Simulation summary

- LaLi₂SbO₄ (Imma): r2SCAN meta-GGA (remark: doubtful: the cell and its end members may not have kept one structure) mixing energy relative to LiLaO₂ and LiSbO₂ in the P4/nmm structure 21.18 meV atom⁻¹
- LaLi₄Sb₃O₈ (I4mm): DFT (PBEsol) (remark: doubtful: the cell and its end members may not have kept one structure) mixing energy relative to LiLaO₂ and LiSbO₂ in the P4/nmm structure 14.06 meV atom⁻¹